Simulation summary

Calculations on NaNi2In2 in C2/m (on the lattice of SrNi2In2) with PBEsol+SOC yield a calculated band gap of 0.0 eV.
Calculations on Bi2CsNaO12Ti4 in Amm2 ((001)-plane biaxial strain: -1.5%, cell clamped out of plane) with HSE06 yield a calculated band gap of 4.1 eV.
With HSE06, we obtain for In2Si2O7 (indium disilicate) in C2/m (at 3 GPa) a calculated band gap of 4.9 eV.
Calculations on Al5PSb4 in I-4 with HSE06 yield a calculated band gap of 1.8 eV.
Calculations on As2Cd2PbSb2Sn in P1 with OFR2 yield a calculated band gap of 0.0 eV.
Calculations on CdPb2ZnO4 in Imm2 with HSEsol yield a calculated band gap of 2.5 eV.
With HSE06, we obtain for CaMo2O8Pb in I-4 a calculated band gap of 3.8 eV.
With PBEsol, we obtain for GaIn3S4Te2 in Cm (at 1.5 GPa) a calculated band gap of 0.0 eV.
With B1WC, we obtain for CdF6In2Zn in P4/mmm (at 3 GPa) a calculated band gap of 3.8 eV.
Calculations on C7H8Te in P21 with HSE06+D3(BJ) yield a calculated band gap of 3.6 eV.
With HSEsol, we obtain for CuNi5Al2 in I4/mmm a calculated band gap of 0.0 eV.
Measurements on SrTiO3 (perovskite) find a band gap of 3.2 eV (n-type anode, band-gap light photon energy). With HSE06, we obtain for SrTiO3 (strontium titanate) in R-3c a calculated band gap of 3.4 eV.
Calculations on AgCdCuSe2SiTe2 in C2 with B1WC yield a calculated band gap of 1.1 eV.
With HISS, we obtain for Al2GeMnO6 in R3 (in the unit cell of MnAl2SnO6) a calculated band gap of 5.0 eV.
With HSEsol, we obtain for O6SrW2 in C2/m a calculated band gap of 2.5 eV.
Calculations on C14 Cr2Ti ((0001)-plane biaxial strain: -3%, cell clamped out of plane) with r2SCAN+rVV10 yield a calculated band gap of 0.0 eV.
With HISS, we obtain for CoNiZr in Cmcm a calculated band gap of 0.0 eV.
With PBEsol+DMFT, we obtain for ZrTiSi in I4/mmm a calculated band gap of 0.0 eV.
With AM05, we obtain for AgNbO4Zn in I-4 (under biaxial strain of +1.5% in the (001) plane) a calculated band gap of 2.1 eV.
Calculations on Al2CS in P-4m2 with HISS yield a calculated band gap of 1.6 eV.
Calculations on C6H12N2O4 in P-1 with LC-ωPBE yield a calculated band gap of 10.5 eV.
With HISS, we obtain for TaCo2Ni in I-4m2 (+4.5% shear strain between [100] and [001]) a calculated band gap of 0.0 eV.
With r2SCAN+rVV10, we obtain for Ta4NbW5 in P4/mmm a calculated band gap of 0.0 eV.
Calculations on InSiTe3 in P-31m with HSE06+D3 yield a calculated band gap of 1.0 eV.